First-principles data

We ran MACE-MPA-0 (machine-learned potential) on Mg-site Al in InMg4Pd3 (space group P4/mmm, #123) (1 out of 16) and found that its substitution energy is -0.14 eV. When a neutral In vacancy in a sheet of InSe2 (supercell of 24 atoms, under indium-rich conditions) is calculated with HSE (remark: doubtful: it includes the strain energy of another functional's geometry), the formation energy is 4.41 eV.